gallium(III) antimonide (space group P2/m) | DFT (PBEsol) | ⟨dNN⟩ (Sb site, 12-fold coordination): 3.188 angstrom